Calculated properties

| formula | space group | case | functional | result |
|---|---|---|---|---|
| Hf3PtSe8 | C2/m | neutral Hf vacancy (site 1 of 2), 36-atom cell | r2SCAN+D3(BJ) | average nearest-neighbor outward relaxation at the defect site -0.376 Å; maximum displacement of a host atom from its unrelaxed position 2.133 Å |
| Cs2AgAuCl2Br4 | I4/mmm | (100) surface, 3.8 Å film | r2SCAN meta-GGA | electron affinity χ 5.02 eV |
| CuGaSTe | Cc, #9 | (010) surface plane, 4.0 Å thick layer | HSE06 hybrid DFT | electron affinity χ 3.16 eV |
| MgZrSb | P4/nmm, #129 | (001) surface plane, 14.7 Å thick layer | DFT (PBEsol) | WF 3.78 eV |